According to DFT (PBEsol), the band of the Si-H stretch of SiH bonded to three Si (2 modes per cell) at the reacting site before the step Si-H* + HfBr4 → Si-HfBr3* + HBr on H-passivated Si(100)-2×1 surface made up of H–Si–Si–H dimers (cell area 1.2 nm²) (remark: not checked against measurements) has a per-cell infrared absorption intensity for light polarized normal to the surface of 28 km/mol.
At the optB88-vdW//rev-vdW-DF2 level, *CHCHC(O)CHCCHC + *O → *CCHC(O)CHCCHC + *OH on Ru(0001) (remark: not checked against measurements) shows a reaction energy relative to isolated adsorbed species, without coadsorbate interactions of 0.38 eV.
At the DFT (r2SCAN) level, N on O's site in amorphous InGaZnO4 of low density (5.24 g/cm³) (charge 0, with N bonded to Zn at 1.96 Å, In at 2.08 Å, In at 2.11 Å) (remark: a learned potential made the glass) shows an AIM charge q(N) of that atom of -1.07 e.
At the PBEsol at r2SCAN's lattice level, the point defect N_O in Si2N2O in Cmc21, orthorhombic (charge -1, Cs symmetry, local vibrational mode: the 2nd highest of 2, in a phonon gap) (remark: its lab check passed, but had no case like this; may lie within the host's longitudinal optical band) shows a harmonic vibrational frequency of 791 cm^-1.
At the ωB97M-V//r2SCAN+rVV10 level, Si0.5Ge0.5(100)-(2×1) with H-capped dimers (one H per dimer atom) and adsorbed CF3COOH (adsorbed without dissociation, 0.82/nm²) (remark: not checked against measurements; one random arrangement of the alloy; at best metastable, as a reacted form is lower in r2SCAN+rVV10) shows a ΔE_ads (negative means binding) of -0.41 eV.
At the r2SCAN+rVV10 level, a short-circuited NiAl/PbTiO3/NiAl (001) heterostructure with Ni-terminated NiAl and with PbTiO3 in the tetragonal P4mm phase (thickness 17 cation planes, terminated by PbO, NiAl in the CsCl structure strained to match the ferroelectric, abrupt junctions, single-domain state) (remark: the same calculation in HSE06 missed its lab check) shows an n-type SBH (polarization away from the interface) of 1.12 eV, an electron Schottky barrier height with polarization pointing toward the interface of 0.45 eV, a hole Schottky barrier height with polarization pointing away from the interface of 0.90 eV and a Schottky barrier for holes ΦBp (P toward the contact) of 1.57 eV.
At the DFT (r2SCAN) level, the (21-32) twin boundary in AlB2-type TiB2 (remark: not checked against measurements) shows a work of separation per unit area of 3.96 J/m².
At the LDA on r2SCAN+rVV10 geometries level, a Pca2_1 HfO2 (001) slab in vacuum (6 cation layers) (silicon substituted for hafnium in the surface cation layer on the positive polar side, 1 per 52 Å² (1×2) cell, each cell with 2 OH⁻ added on the positive side and 2 H⁺ on the negative, polar axis along c) (remark: the same calculation in r2SCAN+rVV10 missed its lab check) shows a segregation energy E_seg with respect to the middle of the film (negative values favor segregation) of -1.443 eV per Si.
According to hybrid DFT (HSE06), the point defect Ru_i in 2H-WSe2 (remark: a lower state may be missing; less sure for a partly filled d or f shell; a charge may not be stable; this method missed its lab check) has a (+/2+) level relative to the valence band maximum of 0.27 eV, a (+/2+) level's depth below the conduction band minimum of 1.25 eV, a (2-/-) level relative to the valence band maximum of 1.34 eV and a (2-/-) level's depth below the conduction band minimum of 0.18 eV.
At the PBE0-D3(BJ)//ωB97X-D3(BJ) level, gaseous SiH2Et2 (name: diethylsilane) (remark: not checked against measurements) shows a vertical IE of 9.93 eV and an adiabatic ionisation energy of 9.12 eV.
At the ωB97M-V//ωB97X-D3(BJ) level, the gas-phase silylation IrCp(CO)2 + SiH4 → Ir(SiH3)(CO)2 + CpH (remark: not checked against measurements; a lower saddle may exist) shows a relative enthalpy ΔH of the singlet TS in step 1 of 2 at 298 K (separated reactants as zero) of 115.3 kJ mol⁻¹.
At the DFT (r2SCAN) level, the 14 O atoms (those within 4 Å of the defect) at an O vacancy holding one H (charge +1; as H on metal; the missing O was bonded to 2 In and 2 Ga; nearest metals Ga at 2.1 Å, In at 2.2 Å, In at 2.2 Å, Ga at 2.4 Å and In at 3.5 Å) in amorphous mixed oxide of indium, gallium and zinc in the atomic proportions 3:2:1 (remark: not checked against measurements; a learned potential made the glass; without the cell's charged background, about 0.2 eV higher per unit of positive charge) shows a site-averaged initial-state O 1s CLBE shift relative to the same sites without the defect of 0.17 eV.
According to ωB97X-D3(BJ), the transition-state structure for vapor-phase formation of MoO2(CH2SiH2CH2SiH2Br)Br from MoO2Br2 and cyclo-(CH2SiH2CH2SiH2) (singlet path; second reactant: a molecular model of a carbosilane ring of two Si; surface modeled: a low-k organosilicate) has a magnitude of the imaginary vibrational frequency of 206 cm^-1, a length of the extra molybdenum-silicon bond connecting the two reaction partners of 3.00 Å, an order of the additional molybdenum-silicon bond between the two reacting species from Mayer analysis of 0.15 and a Hirshfeld partial charge summed over the first reactant's atoms of -0.14 e.
At the r2SCAN + spin-orbit coupling level, Li2Ca2Ta3O10 in I4/mmm, tetragonal (r2SCAN-relaxed structure) shows an average carrier speed at the Fermi level of 5.41 ×10⁵ m/s.
At the r2SCAN ΔSCF on r2SCAN+rVV10 geometries level, a surface Mo atom (bonded to H, O and 10 Mo; 1.2 Å below the adsorbate-free surface's top heavy atom) beside reacted B2H6 (split into B2H5 (on Mo and O) and H (on Mo)) on (110) surface of molybdenum with a 2×1 superstructure of oxygen in threefold hollows at half-monolayer coverage (adsorption density 0.89 nm⁻²) (remark: its lab check passed, but had no case like this; other products may be lower) shows a Mo 3d5/2 core-level binding energy (CLBE, Fermi-level reference, aligned to one measured peak) of 227.82 eV, a XPS chemical shift of Mo 3d5/2 from the substrate component of -0.08 eV, an initial-state Mo 3d5/2 chemical shift referenced to the substrate signal of 0.04 eV and a final-state (screening) contribution to the Mo 3d5/2 binding energy shift from the substrate line of -0.12 eV.
At the ωB97X-D3(BJ) level, the protolytic ligand substitution of MoF6(g) with HN(CH3)2(g) that produces Mo(N(CH3)2)F5(g) and releases HF(g) shows a Mo-N bond length in the first product (bond formed by the reaction) of 1.89 Å, a Mo-N Mayer BO (bond formed, product 1) of 1.25, a Mo Hirshfeld charge (first product) of 1.03 e, a r_H–F (new bond in product 2) of 0.93 Å and a second-product Mayer bond order for the newly created H–F bond of 0.97.